DFT results

Within rev-vdW-DF2//r2SCAN+rVV10, O2 on a Ge(100)-(2×1) slab whose dimer atoms each carry one Cl (coverage 0.78 per nm², intact) (remark: not checked against measurements; distant slab atoms move, so it may depend on the cell's size; at best metastable, as a reacted form is lower in r2SCAN+rVV10; a bond of the surface opens) is found to have a ΔE_ads (negative means binding) of -0.40 eV.
RuO4 adsorbed on the bare (110) facet of W (coverage 0.88 per nm², intact) was studied in r2SCAN+rVV10 (remark: this method missed its lab check; partly dissociated, with a bond stretched by over 18%; at best metastable, as a reacted form is lower in r2SCAN+rVV10), where its ΔE_ads (negative means binding) equals -8.20 eV.
hydroxylated α-Al2O3(0001) (15.3 bridging OH per nm²) with adsorbed NbF5 (coverage 0.73 per nm², intact) was studied in r2SCAN+rVV10 (remark: not checked against measurements; counts from the monomer, though the vapour can be largely dimers; a bond of the surface opens), where its ΔE_ads (negative means binding) equals -1.82 eV.
H2S on the bare (11-20) face of 4H-SiC (coverage 0.93 per nm², intact) was studied in RPA@PBEsol//r2SCAN+rVV10 (remark: this method missed its lab check; at best metastable, as a reacted form is lower in r2SCAN+rVV10), where its ΔE_ads (negative means binding) equals -0.98 eV.